Calculated properties

non-crystalline InGaZnO4, O atom (bonded to 1 In, 1 Ga and 1 Zn; 2.72 Å from the defect) at an O vacancy holding one H (charge +1; as H on metal; the missing O was bonded to 1 In, 1 Ga and 1 Zn; nearest metals Ga at 2.0 Å, In at 2.3 Å, Zn at 2.5 Å, Ga at 2.8 Å and Ga at 3.2 Å)
functional: r2SCAN
remark: not checked against measurements; a learned potential made the glass; without the cell's charged background, about 0.2 eV higher per unit of positive charge; with the core hole its sign may differ
initial-state O 1s core-level binding energy shift relative to the O average in the defect-free film: -0.02 eV
initial-state O 1s core-level shift (CLS) from the same atom's binding energy in the pristine structure: 0.33 eV

OH-terminated α-cristobalite SiO2(101) bearing 4.9 single Si–OH groups per square nanometer, F atom (bonded to Ta; F-Ta 1.84 Å) of intact adsorbed TaF5, adsorbed at a surface density of 0.61 × 10¹⁴ per cm²
functional: r2SCAN+rVV10
height z (z = 0 at the top heavy atom of the adsorbate-free surface): 3.8 Å